reaction Mo((CH3)3CN)2(N(CH3)2)2* → Mo((CH3)3CN)(N(CH3)2)2* + (CH3)3CN* on Mo(111)
functional: r²SCAN+rVV10//rev-vdW-DF2
remark: the same calculation in rev-vdW-DF2 missed its lab check
reaction barrier measured from the adsorbed reactant: 0.20 eV
transition-state energy referenced to the vapor-phase reactant: -5.39 eV

reaction cyclo[C(CH2CH3)CH2CHCHCHCH]* → PhEt* + H* on Ru(10-15), PhEt: ethylbenzene
functional: r²SCAN+rVV10//rev-vdW-DF2
remark: the same calculation in rev-vdW-DF2 missed its lab check
reaction barrier measured from the adsorbed reactant: 0.52 eV